* Pt(111) (clean surface), MoOCl4 adsorbed, slab cell with a surface area of 1.07 nm²: rev-vdW-DF2//r2SCAN+rVV10 (remark: this method missed its lab check on desorption; its electronic state is in doubt) non-dissociative adsorption energy (negative if bound) -1.79 eV
* Ge-I, substitutional Bi, [defect] = 1×10²⁰ cm⁻³, q = +1, ignoring scattering from mobile carriers: HSE06 (partly with r2SCAN force constants) + T-matrix and Boltzmann transport (remark: the same calculation in r2SCAN missed its lab check on dopants that give free carriers) defect contribution to the mean phonon scattering rate at 0.5 THz 0.046 ns⁻¹, defect contribution to the mean phonon scattering rate at 1 THz 1.3 ns⁻¹, defect contribution to the mean phonon scattering rate at 1.5 THz 49 ns⁻¹, defect contribution to the mean phonon scattering rate at 2 THz 64 ns⁻¹, defect contribution to the mean phonon scattering rate at 3 THz 36 ns⁻¹, defect contribution to the mean phonon scattering rate at 4 THz 14 ns⁻¹
* gas-phase negative-ion formation process RhBr + e⁻ → Br + Rh⁻: ωB97M-V//ωB97X-D3(BJ) (remark: not checked against measurements; includes a large, rough spin-orbit shift; an atom's spin-orbit lowering may be too small) thermodynamic threshold energy at 0 K 2.20 eV
* O-vacancy defect near the interface of an amorphous HfO2 film on amorphous SiO2, 1.5 Å into the amorphous SiO2 from interface 1, total charge 0, reaction: the O vacancy + H2 → 2 H on its cations: DFT-r2SCAN (remark: one path at one site in one model; the H2 is bound to the site; only H's modes are counted; not checked against measurements) ΔZPE of the forward barrier for H -0.066 eV, change in forward barrier height due to zero-point energy, deuterated -0.047 eV, change in reverse barrier height due to zero-point energy, H case -0.071 eV, ΔE_ZPE,rev (D) -0.051 eV, zero-point energy correction to the reaction energy, with hydrogen 0.006 eV, ZPE(final state) − ZPE(initial state), D isotope 0.004 eV
* amorphous HfO2 with 6.7 OH/nm², tricarbonyl(trimethylenemethane)ruthenium adsorbed on a full inhibitor layer of 3-hexyne (bound by hexyne + H* → C6H11*; 2.5 per nm²), less one molecule per cell,, slab cell with a surface area of 1.19 nm²: optB88-vdW//r2SCAN+rVV10 (remark: not checked against measurements; one patch of a glass that a learned potential made) non-dissociative adsorption energy (negative if bound) -1.00 eV
* the gas-phase dissociation CF3CHFCHF2 → CF3CHF + CHF2, parent molecule: 1,1,1,2,3,3-hexafluoropropane: ωB97M-V//ωB97X-D3(BJ) (remark: not checked against measurements) bond strength (BDE, 0 K) 3.91 eV
* low-density a-InGaZnO4 (ρ = 5.24 g/cm³), O atom (neighbours Ga at 1.81 Å (which has 4 O), Zn at 1.93 Å (4 O), In at 2.04 Å (5 O)), defect-free quenched configuration #5: DFT-r2SCAN (remark: not checked against measurements; a learned potential made the glass) initial-state chemical shift of the O 1s binding energy from its mean in the defect-free film -0.74 eV
* the (332)[1-10] symmetric tilt grain boundary in β-Sn: DFT-PBEsol (remark: the same calculation in r2SCAN missed its lab check; sensitive to the k-points) GBE (grain boundary energy) 0.285 J/m^2
* CH3C(CH3)O adsorbed on Si/Ti-terminated Ti5Si3(0001): r2SCAN+rVV10//rev-vdW-DF2 (remark: the same calculation in rev-vdW-DF2 missed its lab check; run without spin, with rev-vdW-DF2's change with spin added; the program warned about an electronic state) E_ads (negative if bound) -2.88 eV, E_form (ref. CH4(g), H2O(g), H2(g)) 0.35 eV
* NiCp2 adsorbed on Si-terminated NiSi2(111): rev-vdW-DF2 (remark: this method missed its lab check) E_ads (negative if bound) -1.22 eV, energy of formation from Ni(s), CH4(g) and H2(g) 11.69 eV
* gas-phase reaction SbH2(NHtBu) → SbH2(NH2) + Me2C=CH2: ωB97M(2)//PBE0-D3(BJ) (remark: not checked against measurements) enthalpy of reaction at 298 K 69.1 kJ/mol
* ZrO2:Ge (Pca2₁, Ge on 9.38% of cation sites), stress-free, one Zr29Ge3O64 SQS, monodomain, 1 = long axis, 3 = polarization direction with fluorite as the nonpolar reference: DFT-HSE06 (remark: not checked against measurements; the polar phase is strongly distorted) elastic modulus C44 69 GPa, elastic modulus C55 18 GPa, elastic modulus C66 79 GPa